Calculated properties

Ni<sub>6</sub>Ga<sub>8</sub>Al(0001) (space group R-3, rhombohedral) (9.7 Å film) was studied in MACE-MPA-0 (machine-learned potential), where its surface energy equals 1.32 J/m².

Ag<sub>3</sub>Cu(100) (space group P4/nmm, tetragonal) (8.5 Å film) was studied in EAM (force field), where its surface energy equals 1.07 J/m².

SrPdP(11-20) (space group P6<sub>3</sub>/mmc, hexagonal) (6.1 Å film) was studied in r²SCAN, where its surface energy equals 1.13 J/m².

TiNbWAl(110) (space group F-43m, cubic) (6.7 Å film) was studied in HSE (remark: doubtful: it includes the strain energy of another functional's geometry), where its surface energy equals 2.47 J/m².

Within r²SCAN, TlPtAsO<sub>6</sub>(11-20) (space group P312, trigonal) (10.2 Å film) is found to have a surface energy of 1.45 J/m².

The (110) surface of TiMnFeAl (space group F-43m) (6.2 Å film) was studied in r²SCAN (remark: doubtful: it includes the strain energy of another functional's geometry), where its surface energy equals 1.94 J/m².

Cs<sub>2</sub>SnCl<sub>2</sub>I<sub>2</sub>(100) (space group I4/mmm, tetragonal) (11.1 Å film) was studied in HSE, where its surface energy equals 0.10 J/m².

Ti<sub>2</sub>CrCN<sub>2</sub>(010) (space group Immm, orthorhombic) (8.3 Å film) was studied in GGA-PBEsol, where its surface energy equals 1.55 J/m².

InAl<sub>4</sub>As<sub>3</sub>Sb<sub>2</sub>(100) (space group C2, monoclinic) (18.8 Å film) was studied in PET-OMat-S (machine-learned potential), where its surface energy equals 0.98 J/m².

Within AM05, TiTaW<sub>2</sub>(110) (space group F-43m, cubic) (6.7 Å film) (remark: doubtful: it includes the strain energy of another functional's geometry) is found to have a surface energy of 3.06 J/m².

The (100) surface of KLiS (space group P4/nmm) (12.8 Å film) was studied in r²SCAN, where its surface energy equals 0.48 J/m².

Mg<sub>4</sub>ZnSe<sub>5</sub>(11-20) (space group R3m, rhombohedral) (4.1 Å film) was studied in r²SCAN, where its surface energy equals 0.43 J/m².